DFT results

Calculations on Al2AsSb (R3m, rhombohedral) with PBEsol yield a formation energy per atom of -0.2 eV/atom.